Calculated properties

Formula; Space group; Case; Theory; Result
rhombohedral WNa3O3F3; No. 146; -; DFT-r2SCAN; "average ε∞ 2.391; mean long-wavelength refractive index 1.546; refractive index difference ne − no -0.082"
monoclinic Sr2Ba2AsSbI2; No. 10; -; DFT-PBEsol; formation enthalpy -1.48 eV per atom
Sc3AsS2Se4; Cm; +2.25% uniaxial strain along [010]; MACE-MPA-0+D3(BJ) (machine-learned potential); lowest ω_opt(Γ) (< 0 if imaginary) 66.82 cm^-1
rhombohedral YKSSe; No. 160; -; DFT-PBEsol; "single-crystal elastic constant C33 70.77 GPa; single-crystal elastic constant C44 27.16 GPa; ν (Hill average) 0.237; longitudinal acoustic velocity (polycrystalline average) 4.626 km/s; transverse sound velocity vt of the polycrystalline aggregate 2.716 km/s; Debye temperature from elastic constants 300.8 K"